{"formula": "intermetallic Sc4In3Al (100) surface", "sg": "P4/mmm", "case": "top layer a half-occupied layer of Sc, then In3Al", "xc": "r²SCAN", "average surface energy of the two slab faces [J/m^2]": 1.43, "mean tensile surface stress averaged over in-plane directions [N/m]": 0.5}